Calculations on the reaction SiH3Cl(g) → SiH3* + Cl* (dissociative adsorption) at the two atoms of one dimer (bare Ge and bare Ge) on otherwise Cl-covered Ge(001)-2×1 (2.56 nm² cell) with transition-state theory on HSE06-D3(BJ)//r2SCAN+rVV10 (remark: r2SCAN+rVV10 missed its lab check on barriers) yield a log₁₀ of the rate of crossing the barrier from the gas, per free site, in s⁻¹, at p = 1 Torr and T = 300 °C of 3.1, a log₁₀ of the rate of crossing the barrier from the gas, per free site, in s⁻¹, at p = 1 Torr and T = 400 °C of 2.9, a log₁₀ of the rate of crossing the barrier from the gas, per free site, in s⁻¹, at p = 1 Torr and T = 500 °C of 2.8, a log10[k(300 °C)/s⁻¹], starting from the adsorbed state of 6.9, a log10[k(400 °C)/s⁻¹], starting from the adsorbed state of 7.6 and a log10[k(500 °C)/s⁻¹], starting from the adsorbed state of 8.2.